HSE06 run on čejkaite (Na4UO2(CO3)3) in Cc, monoclinic finished: theoretical least direct gap = 4.25 eV, theoretical band gap with spin-orbit coupling = 4.02 eV, theoretical least direct gap with spin-orbit coupling = 4.02 eV
HSE06 run on Al1 Ca2 Mo1 O6 in P21/c, monoclinic finished: theoretical least direct gap = 1.64 eV
HSE06 run on C10H15N9Zn in P-1, triclinic finished: theoretical least direct gap = 3.19 eV, theoretical band gap with spin-orbit coupling = 3.17 eV
HSE06 run on Cl6 Mn1 Na2 Pb1 in R3, rhombohedral finished: theoretical least direct gap = 4.87 eV, theoretical band gap with spin-orbit coupling = 4.08 eV